At the hybrid DFT (HSE06) level, Hf on Al's site in rhombohedral LaAlO3 (space group R-3c) (in its lowest form at each charge) (remark: rough, as the host's stress is far from linear; not checked against measurements) shows a hydrostatic strain-induced shift in formation energy for charge state q = +1 at ΔV/V = -1.5%, with EF at the valence band maximum of 308 meV, a hydrostatic strain-induced shift in formation energy for charge state q = +1 at ΔV/V = +1.5%, with EF at the valence band maximum of -293 meV, a formation enthalpy change of the defect in charge state +1 with +2% equibiaxial strain in the (001) plane, Fermi energy at the valence-band edge of -527 meV, a strain-induced shift in formation energy for charge state q = +1 with EF at the valence band maximum, uniaxial stress along [100], ε = -1% of 147 meV and a strain-induced shift in formation energy for charge state q = +1 with EF at the valence band maximum, uniaxial stress along [100], ε = +1% of -41 meV.
According to hybrid DFT (HSE06), C_O-H complex near the a-Al2O3/a-InGa3Zn2O8 interface (at a depth of 1.0 Å in amorphous InGa3Zn2O8 from interface 1) (remark: one site in one model; the passivant doesn't stay bonded at the defect; this method missed its lab check) has an isotropic hyperfine constant a_iso for C-13 on the atom carrying the most spin, charge state +4 of 9.9 MHz.
According to ωB97M-V/C-PCM//B3LYP-D4, aqueous OH⁻ etching of the Si-O bond of Si(OH)3-OH (no extra explicit H2O, [etchant] = 1 M, associative mechanism) (remark: this method missed its lab check; with so few waters the separated reactants lie too high, so the etchant seems too reactive) has a free energy of the pre-reaction complex with respect to the isolated reactants at 25 °C of -70.6 kJ mol⁻¹, a ΔG_TS1 relative to the sum of the isolated reactants (Si–O bond making, T = 25 °C) of -19.3 kJ mol⁻¹, a ΔG(INT) vs. separated reactants (adduct, 25 °C) of -56.9 kJ mol⁻¹, a ΔG‡(TS2) with respect to the separated reactants for Si–O bond scission at 25 °C of -20.3 kJ mol⁻¹ and a ΔG(separated reactants → product complex) at 25 °C of -71.5 kJ mol⁻¹.
At the LAK on r²SCAN geometries level, an H atom (of a hydroxyl; nearest O at 0.978 and 1.98 Å; its O has In at 2.16 Å (which has 6 O), In at 2.22 Å (5 O)) at interstitial H (charge -1; as a hydroxyl; nearest metals Zn at 2.5 Å, In at 2.6 Å, In at 2.8 Å, Zn at 2.8 Å and In at 3.5 Å) in amorphous InZnO_x (In/Zn = 1/1) (remark: such values missed their lab check, which had only other elements; a learned potential made the glass; it may ionize in a larger cell; metals trap two of the electrons, and in HSE06 such forms are almost never as stable as charge +1; includes a lasting rearrangement of the glass) shows an electric quadrupole coupling constant C_Q of the ²H nucleus of 0.256 MHz and a ηQ of 0.03.
According to r²SCAN on HSE06 geometries, a Cu interstitial neighboring S on the O site in monoclinic hafnia (charge 0, spin 1/2, on the O site with 3 Hf at a mean 2.08 Å, about C1 symmetry, nucleus: O with 4 Hf at 2.14 to 2.28 Å, 3.01 Å from the atom with the most spin) (remark: this charge is never the stable one) has a ¹⁷O NQCC of -0.43 MHz and a Voronoi spin population of the atom of 0.063 electrons.
According to LAK ΔSCF on r²SCAN geometries, a Ti atom (bonded to 1 O at 2.15 Å, 1 C at 2.15 Å, 1 B at 2.23 Å and 2 Al at 2.78 to 2.88 Å; bonded to the added B; in the electrode's outer plane) at interstitial B (0.6 Å outside the electrode's outer plane) in a stack of monoclinic HfO2(001) film with Ti3AlC(001) top and bottom electrodes (remark: atoms' shifts narrowly missed their lab check; one small model of the interface; the stack's own moments are left out) has a Ti 2p3/2 BE (vs. EF, calibrated to one measured line) of 454.41 eV and an EB(Ti 2p) − mean EB(Ti 2p, defect-free electrode interior) of 0.30 eV.
At the LAK on r²SCAN geometries level, Sn-substituted InAlP2 (P-4m2, 3.12% of Al atoms replaced, dopant density 3.4×10²⁰ cm⁻³) (ordered alloy, periodic dopants in charge state q = 0, undoped lattice parameters from r2SCAN, w/o SOC) (remark: not checked against measurements) shows a dopant-induced VB edge shift (host-core reference) of -0.009 eV, a spectral weight retained by the valence band edge of 99 %, a percentage contribution of tin to the valence band maximum (VBM) of 0.3 %, a difference in valence band edge energy between spin channels (minority minus majority) of 0.008 eV, a change in CBM energy due to doping, with the host atom cores as reference of -0.015 eV and a remaining spectral weight at the bottom of the conduction band of 99 %.
At the DFT (r2SCAN) level, the 12 O atoms (those within 4 Å of the defect) at an O vacancy (charge 0; the missing O was bonded to 3 In; nearest metals In at 1.5 Å, In at 2.3 Å, In at 2.8 Å, In at 3.8 Å and In at 3.9 Å) in non-crystalline In–Ga–Zn oxide with [In]:[Ga]:[Zn] = 4:1:1 (remark: not checked against measurements; a learned potential made the glass; includes a lasting rearrangement of the glass) shows an initial-state ⟨EB(defect) − EB(no defect)⟩ for the O 1s level of the same atoms of 0.11 eV.
At the ωB97M-V//r²SCAN+rVV10 level, the reaction SiCl3* → SiCl2* + Cl* (further dissociation; following Si2Cl6 → SiCl3* + SiCl3*; the grafted Si is bonded to one N of the surface; SiCl3 = trichlorosilyl) on adsorbate-free β-Si3N4(0001) (A = 1.50 nm² per surface cell) (remark: not checked against measurements; the starting surface has a lower form) shows a reaction energy to the product at the most stable site found of -0.63 eV.
According to PBEsol (partly with r²SCAN force constants) + T-matrix and Boltzmann transport, a B interstitial in diamond cubic silicon (space group Fd-3m, No. 227) (-1 charge state, excluding phonon scattering by free carriers) (remark: the same calculation in r2SCAN missed its lab check on dopants that give free carriers; rough, as its electronic state depends on the k-points; sensitive to a small gap between the defect's levels) has a number density of defects degrading the 300 K lattice thermal conductivity by 10% of 4.3e+18 per cm³ and a number density of defects degrading the 300 K lattice thermal conductivity by 50% of 7e+19 per cm³.
At the hybrid DFT (HSE06) level, Na on the Mg site neighboring B on the Mg site in magnesium oxide (space group Fm-3m, No. 225) (charge +1, spin 1/2, about C1 symmetry, nucleus: Mg with 6 O at 2.02 to 2.15 Å, 2.02 Å from the atom with the most spin) (remark: the isotropic part lacks core polarization) shows a ²⁵Mg isotropic hyperfine coupling constant of 3.66 MHz and an anisotropic ²⁵Mg hyperfine coupling constant b (A∥ = a + 2b) of -0.40 MHz.
At the RPBE on rescaled rev-vdW-DF2 geometries level, a single palladium atom substituted into the tantalum lattice 2.2 Å beneath the (110) face (remark: the same calculation in rev-vdW-DF2 missed its lab check on pure metals) shows a reaction energy ΔE for host + Pd(s) → Pd-substituted host + Ta(s) of -0.20 eV and a segregation energy relative to the equivalent site 4.6 Å below the surface (negative if this site is favored) of 0.52 eV.
According to DFT-LDA, MgO in the rock-salt structure with Be occupying 4 of the 16 Mg sites in the cell (one quasi-random cell, (001) film clamped to the lattice of NbN, space group P1, pseudocubic axes a ≤ b) (remark: the same calculation in r2SCAN+rVV10 missed its lab check; the rock-salt cell is far from its ideal form; the film keeps a shear from its dopants' order; r2SCAN+rVV10 missed a lab check of how strain shifts anatase's soft mode) has an ω_soft (E ∥ a) of 195 cm⁻¹, a wavenumber of the soft transverse optical phonon polarised along b of 94 cm⁻¹, a soft phonon frequency for polarization along c of 603 cm⁻¹, a ratio of the soft-mode dielectric strength to the ionic permittivity along a of 0.08 and a fraction of the c-axis ionic permittivity due to the soft mode of 0.05.
At the DFT (r2SCAN) level, In diffusion in fcc Ir (bulk) (remark: this method missed its lab check) shows an energy of In in the substitutional position above its ground-state configuration there of 0.00 eV and an energy of the In–vacancy pair on the Ir lattice sites above the In ground-state configuration there of 1.32 eV.
At the scalar-relativistic MP2 level, the La + Pb system (two neutral atoms in free space) (lowest-energy electronic solution found, head-on encounter, energy as ECM) (remark: not checked against measurements; lacks spin-orbit coupling, which matters here) shows a minimum internuclear distance at a collision energy of 1 eV of 2.253 Å, a minimum internuclear distance at a collision energy of 30 eV of 1.662 Å and a minimum internuclear distance at a collision energy of 100 eV of 1.337 Å.
At the RPBE on rescaled r²SCAN geometries level, Ar_i migration in zirconium disilicide (space group Cmcm, No. 63) (in its equilibrium configuration Ar kicks out a host Si atom and occupies its site) (remark: not checked against measurements; the small cell strains the saddle, raising its energy; reaching this path from the most stable site may cost more) shows an Em along [100] (no ZPE) of 0.70 eV and an activation energy for migration parallel to [100] including r2SCAN zero-point energy of 0.69 eV.
At the PBEsol ΔSCF on HSE06 geometries level, an O atom (bonded to 3 Al at 1.79 to 1.86 Å; 2.5 Å from the defect's centre; 4.6 Å into the amorphous Al2O3 from the interface) at an O vacancy (charge 0; 3.3 Å into the amorphous Al2O3 from the interface) in a stack of a-Al2O3-coated a-In3GaZn2O8 (remark: atoms' shifts narrowly missed their lab check; one small model of the interface) shows an O 1s chemical shift relative to the same atom in the absence of the defect of -0.19 eV, an initial-state part of the defect-induced O 1s BE shift (same atom, with vs. without the defect) of 0.28 eV and a final-state relaxation contribution to the O 1s BE shift vs. the same atom with no defect of -0.47 eV.
At the hybrid DFT (HSE06) level, Zn on the Ga site neighboring N on the O site in IGZO (space group P2/m, No. 10) (with an ordered cation distribution, O site with local environment 2 Ga + 2 Zn, mean neighbour distance 1.99 Å, net spin moment 2 μB when the charge is +2 and 1 μB when it is +1, in a metastable geometry when it is +2) (remark: one charge is never the lowest (negative U); such barriers missed their lab check, and real ones can be far lower) shows a classical electron capture barrier at charge +2 from the configuration coordinate diagram of 0.04 eV, a Marcus electron-capture barrier, q = +2 of 0.06 eV, a classical thermal barrier for hole capture from the 1D configuration-coordinate model, starting charge state +1 of 0.00 eV and an activation barrier for capture of a hole at charge +1, Marcus model of 0.01 eV.
At the ωB97X-D3(BJ) level, SiH2(CH3)(N(CH3)2)(g) + AlH3(g) → SiH3N(CH3)2(g) + AlH2(CH3)(g) shows a ΔS‡(298 K, 1 bar) relative to separated reactants on the singlet surface of -165.7 J/(mol K) and a zero-point energy of the singlet transition state relative to the separated reactants of 16.4 kJ mol⁻¹.
At the harmonic transition-state theory on optB88-vdW//rev-vdW-DF2 level, the decomposition of adsorbed SiHBr2 to adsorbed SiHBr and adsorbed Br on silicon-terminated HfSi(210) (indexed with b < c < a) (remark: the same calculation in rev-vdW-DF2 missed its lab check on barriers) shows a log10(k1/s⁻¹), forward step, T = 200 °C of 12.1, a log10(k1/s⁻¹), forward step, T = 300 °C of 12.2, a log10(k1/s⁻¹), forward step, T = 400 °C of 12.3 and a log10 of the site-normalized backward rate constant in s⁻¹ at unit coverages, 300 °C of 9.7.
According to DFT (r2SCAN), a Li interstitial in ditungsten carbide (space group P-31m, No. 162) has a Bader charge on Li of 0.76 e, a Li magnetic moment of 0 μB, a trace of the relaxation volume tensor of 6.6 Å3, a shortest lithium-carbon distance of 2.16 Å and a shortest lithium-tungsten distance of 2.37 Å.
At the DFT (PBEsol) level, Pca2₁ HfO2 with 6.25% Gd on cation sites, compensated by vacancies on 1.56% of O sites ((111)-oriented film at +3% epitaxial strain, biaxial, one Hf30Gd2O63 special quasirandom structure, uniform switching through the t-phase) (remark: the same calculation in r2SCAN+rVV10 missed its lab check; the tetragonal structure is no minimum here, so the path may pass by others; real films switch at far lower fields) shows an Ec (intrinsic, max. path slope, forward) of 17.9 MV/cm and an Ec,int from the path's maximum slope, backward direction of 3.7 MV/cm.
According to LAK on r²SCAN geometries, an O atom (bonded to 1 Ga and 3 Zn; 3.87 Å from the defect) at an O vacancy (charge +2; the missing O was bonded to 4 Zn; nearest metals Zn at 1.9 Å, Zn at 2.0 Å, Zn at 2.3 Å, Zn at 2.4 Å and Ga at 2.9 Å) in amorphous GaZnO_x (Ga/Zn = 1/5) (remark: such values missed their lab check; a learned potential made the glass) has an electric quadrupole coupling constant C_Q of the O-17 nucleus of 2.98 MHz.
At the HISS level, a complex of one oxygen vacancy and 2 hydrogen atoms near the interface of orthorhombic-phase Hf0.5Zr0.5O2(100) on amorphous SiO2 (depth into orthorhombic Hf0.5Zr0.5O2 from interface 1: 5.9 Å) (remark: one site in one model; a metastable level in HSE06; the passivant doesn't stay bonded at the defect; the same calculation in HSE06 missed its lab check) shows a trap energy above the o-Hf0.5Zr0.5O2 valence band maximum, +4/+3 transition of 4.17 eV and a trap energy above the o-Hf0.5Zr0.5O2 valence band maximum, +3/+2 transition of 1.90 eV.